DFT results

DFT-PBEsol run on rhombohedral perovskite CoLaO₃, (112̄0) facet, 10.8 Å thick film finished: vacuum work function = 4.89 eV
DFT-r2SCAN run on IrRu₅ (R32), Cu_Ir, on 1 of 4 sublattice sites finished: N(E) within ~0.4 eV of E_F = 0.845 states/eV per atom